free-standing (-111) slab of monoclinic (P21/c) Hf0.5Zr0.5O2 with 6 cation layers, Hf and Zr in alternate planes, bare, doped with 1 Ce for Hf per 44 Å² cell, dopants in the second cation layer by PBEsol on r2SCAN+rVV10 geometries (remark: not checked against measurements) -> doping energy per Ce atom, fluorite CeO2 source and m-HfO2 sink 0.790 eV per Ce, E_vac offset change vs. undoped film (dopant-side face − far face) -0.04 eV